r²SCAN gives the MnFeAl(1 0 2) surface [P4/mmm, tetragonal] a γ_surf of 1.92 J/m^2.